Crystal, Symmetry, Method, Remark, ΔEf [eV per atom]
monoclinic HfTiN, "Pm, no. 6", DFT-r2SCAN, -, -1.42
NaLaZr2O6, Fm-3m, DFT-r2SCAN, doubtful: it includes the strain energy of another functional's geometry, -3.38